DFT results

PBE0 run on CsPbF3 [R3c] finished: calculated lowest direct bandgap = 5.48 eV, density ρ = 5.79 g/cm³; vs measured: CsPbF3 (Pm-3m): density = 6 g/cm³
HSE06 run on AgBiS2 [Pnnm] finished: calculated lowest direct bandgap = 0.79 eV
HSE06 run on trigonal BiTiSbO6 [P312, #149] finished: calculated lowest direct bandgap = 3.09 eV
r²SCAN+U run on triclinic Al3VO6 [P-1, #2] finished: calculated lowest direct bandgap = 1.63 eV
r²SCAN+rVV10 run on CsHgCl3 [P3121] finished: calculated lowest direct bandgap = 1.96 eV
HSE06 run on orthorhombic Rb2ZnS2 [Ibam, #72] finished: calculated lowest direct bandgap = 3.66 eV
r²SCAN+U run on tetragonal Tl2MnPdF6 [I4/mmm, #139] finished: calculated lowest direct bandgap = 0.83 eV
HSE06 run on orthorhombic Ag2TeI6 [Fdd2, #43] finished: calculated lowest direct bandgap = 2.20 eV